Simulation summary

When Sr3Lu4O9 (R32) is calculated with HSE06, the formation energy is -3.33 eV/atom.
We ran rVV10 on ScSbSe3 (P21/m) and found that its formation energy is -0.95 eV/atom.
We ran GGA-PBEsol on tetragonal ZrV2Ru3 (P4/mmm) and found that its formation energy is -0.33 eV/atom.
We ran SevenNet-l3i5 (machine-learned potential) on La2InGaO6 (C2/m) and found that its formation energy is -2.57 eV/atom.
We ran r2SCAN+D3(BJ) on a freestanding sheet of trigonal HgGaTeI (P3m1) (layer number N = 1) and found that its formation energy is -0.39 eV/atom.
When tetragonal La2Zn2In (P4/mbm) is calculated with N12 (remark: doubtful: it includes the strain energy of another functional's geometry), the formation energy is -0.40 eV/atom.
When monoclinic MgBeCd2Te4 (Cm) is calculated with r2SCAN+rVV10, the formation energy is -0.58 eV/atom.
We ran HSE06 on monoclinic Sr3In2As4 (C2/m) and found that its formation energy is -0.94 eV/atom.
When orthorhombic AlGaTiO5 (Cmc21) is calculated with MACE-MPA-0 (machine-learned potential), the formation energy is -2.80 eV/atom.
We ran HSE06 on Hf2PdAu3 (P4mm) (remark: doubtful: it includes the strain energy of another functional's geometry) and found that its formation energy is -0.76 eV/atom.
When orthorhombic BaMg2Ga6 (Immm) is calculated with TM (remark: doubtful: it includes the strain energy of another functional's geometry), the formation energy is -0.26 eV/atom.
When rhombohedral Cs3Ag3P2 (R-3m) is calculated with PET-OMat-S+D3(BJ) (machine-learned potential), the formation energy is -0.29 eV/atom.
We ran GGA-PBEsol on SnPb2CdS4 (P4/mmm) and found that its formation energy is -0.48 eV/atom.
When Sc2CuGe2 (C2/m) is calculated with GGA-PBEsol, the formation energy is -0.75 eV/atom.
We ran HSE06 on chalcopyrite ZnGeP2 (I-42d) and found that its formation energy is -0.27 eV/atom. Experimentally, it has a formation enthalpy of -96.7 kJ/mol.
When scrutinyite (PbO2) is calculated with MACE-MPA-0 (machine-learned potential), the formation energy is -0.99 eV/atom. Experimentally, PbO2 (Pbcn) has a formation enthalpy of -265.77 kJ/mol (α, orthorhombic, 298 K).
We ran r2SCAN+SOC on triclinic Mo2Se3Te (P-1) (remark: doubtful: it includes the strain energy of another functional's geometry) and found that its formation energy is -0.56 eV/atom.
When La4Pd2Sn5 (C2/m) is calculated with GGA-PBEsol, the formation energy is -0.89 eV/atom.
When SrAu2AgGe (Imm2) is calculated with HSE06 (remark: doubtful: it includes the strain energy of another functional's geometry), the formation energy is -0.40 eV/atom.
When orthorhombic AgTeCl3F3 (Fmm2) is calculated with r²SCAN, the formation energy is -1.23 eV/atom.
When monoclinic Li2TaO3 (C2/m) is calculated with r²SCAN, the formation energy is -2.61 eV/atom.
When monoclinic MoCrAsP3 (Cm) is calculated with GGA-PBEsol, the formation energy is -0.46 eV/atom.
When Cs3AgO (P63/mmc) is calculated with vdW-DF-cx, the formation energy is -0.85 eV/atom.
When trigonal La3ZnIn2 (P-3m1) is calculated with r²SCAN, the formation energy is -0.53 eV/atom.